formula  symmetry  case  method  remark  result
an intermediate of the gas-phase ligand exchange WF6 + AlH3 → WHF5 + AlH2F  -  singlet, with both the old and the new bonds  PBE0-D3(BJ)//ωB97X-D3(BJ)  not checked against measurements  enthalpy change from the free reactants at 298 K -75.0 kJ mol⁻¹
gas-phase reaction Mo(CH2CHCHCH2)3 → Mo(CH2CHCHCH2)2 + CH2CHCHCH2  -  -  a collision-limit estimate on ωB97M(2)//PBE0-D3(BJ) with Lindemann falloff  not checked against measurements; far from the other functionals; a ground state's spin is unsure; the products need a change of spin  upper-limit log10 k (k in s⁻¹) at 300 °C with 100 Pa of N2 as bath gas 2.9
amorphous mixed oxide of indium, gallium and zinc in the atomic proportions 1:2:1  -  Ga atom (bonded to 4 O; to 5 O without the defect; 3.60 Å from the defect) at interstitial H (charge -1; as a hydroxyl; nearest metals Zn at 2.5 Å, Zn at 2.5 Å, Zn at 2.5 Å, Ga at 3.2 Å and Ga at 3.2 Å)  r²SCAN  such values missed their lab check; a learned potential made the glass; metals trap two of the electrons, and in HSE06 such forms are almost never as stable as charge +1; includes a lasting rearrangement of the glass  ⁷¹Ga quadrupolar coupling constant C_Q 22.8 MHz; ηQ 0.65
amorphous In-Ga mixed oxide with a molar In-to-Ga ratio of 3:1  -  O atom (bonded to 4 In; 2.44 Å from the defect) at interstitial H (charge -1; as a hydroxyl; nearest metals In at 2.6 Å, Ga at 2.6 Å, In at 2.8 Å, In at 2.8 Å and In at 3.1 Å)  r²SCAN  not checked against measurements; a learned potential made the glass; it may ionize in a larger cell; metals trap two of the electrons, and in HSE06 such forms are almost never as stable as charge +1; includes a lasting rearrangement of the glass; without the cell's charged background, about 0.2 eV higher per unit of positive charge; with the core hole its sign may differ  initial-state contribution to the O 1s binding energy shift from the average over O atoms in the defect-free film 0.13 eV; O 1s binding energy shift in the initial-state approximation, relative to the same atom without the defect 0.22 eV
the reaction CH3C(C)CC(CH)CH2* + O* → CH2C(C)CC(CH)CH2* + OH* on Ru(10-15)  -  -  rev-vdW-DF2  not checked against measurements  reaction energy E_rxn, non-interacting separate adsorbates 0.01 eV
gas-phase dissociative electron attachment e⁻ + PH2(NHtBu) → PH2 + NHtBu⁻  -  -  CCSD(T)//ωB97X-D3(BJ)  not checked against measurements  0 K thermochemical threshold energy 2.23 eV
gaseous AlH2(OMe)  -  name: dihydrido(methoxo)aluminium  CCSD(T)//ωB97X-D3(BJ)  not checked against measurements  first vertical ionization energy 10.82 eV; adiabatic IP 10.01 eV; electron affinity E(optimized neutral) − E(optimized anion) 0.12 eV; vertical detachment energy of the anion 0.87 eV
gas-phase reaction MoOBr2 → MoOBr + Br  -  -  a collision-limit estimate on PBE0-D3(BJ) with Lindemann falloff  not checked against measurements  upper-limit log10 k (k in s⁻¹) at 300 °C with 100 Pa of N2 as bath gas -20.1
Si-Si scission by OH⁻(aq) (Si model cluster: Si(OH)3-SiH2OH)  -  3 further explicit waters, etchant at 1 mol/L, associative path  ωB97M-V/C-PCM//B3LYP-D4  this method missed its lab check; the change with temperature is unreliable  decadic logarithm of the Eyring–Polanyi rate per bond in s⁻¹ at 80 °C with etchant at 1 mol dm⁻³ 6.4
dried amorphous SiO2 substrate with exposed, strained silicon sites and 1.4 × 10¹⁴ free OH groups per cm²  -  C atom (bonded to 2 H and 2 C; the lower in binding energy of 2 such) of intact adsorbed BuSH, coverage 0.69 per nm²  PBEsol ΔSCF on r²SCAN+rVV10 geometries  its lab check passed, but had no case like this; one small patch, and a learned potential made the glass; the surface is metastable, as it has a lower form  C 1s core ionization energy (relative to the vacuum level of the surface with no adsorbate, calibrated using one experimental peak) 290.73 eV
cubic zinc monoselenide  F-43m  Zn-site Li at the (111) ISF, charge -1  r²SCAN  not checked against measurements  dopant segregation energy at the site closest to the fault plane, taken from the side of the polar fault with the lower dopant energy, negative values meaning segregation is favored 0.001 eV; dopant segregation energy at the most favorable site near the fault, taken from the side of the polar fault with the lower dopant energy, negative values meaning segregation is favored -0.005 eV
orthorhombic Ru2Si  Pnma  interstitial silicon (Si_i)  RPBE + transition-state theory with r²SCAN vibrations  the same calculation in r2SCAN missed its lab check on diffusion in compounds; a lower path may exist  log₁₀ of the defect's own diffusivity parallel to c (cm²/s, not multiplied by defect concentration) at 300 °C -9.2